Simulation summary

crystal  space group  system  theory  V_avg for K intercalation [V]
SrTiF₆  No. 225  element: K  r²SCAN+U  2.23